Formula, Space group, Case, Theory, Total energy with respect to the R-3 configuration with 57% unlike-atom pairs [meV atom⁻¹]
La2NiCdO6, R-3, R-3 order with 50% unlike pairs, PET-MAD-S 1.6+D3(BJ) (machine-learned potential), 79.69